gallium(III) arsenide, phosphorus interstitial (P$_{\mathrm{i}}$) by DD-RSH-CAM => d$_{NN}$(P–Ga) at q = +1 2.22 Å, d$_{NN}$(P–Ga) at q = 0 2.28 Å, d$_{NN}$(P–Ga) at q = -1 2.23 Å
isolated Sn atom on suspended pristine bilayer SiO$_2$ (hexagonal) by r2SCAN+rVV10 (remark: this method missed its lab check) => binding strength at the deepest site, measured from the isolated atom (positive if bound) 0.30 eV, saddle-point energy for passing through, measured from the free-atom limit 1.42 eV, energy at the most stable site relative to bulk Sn 3.09 eV, energy relative to bulk Sn at the transition state for passing through 4.81 eV